First-principles data

the Σ13 (31-40)[0001] symmetric tilt grain boundary in hcp Hf / DFT (r2SCAN) (remark: may depend on the cell's size) / min. Hf-Hf interatomic distance, d_min: 2.84 Å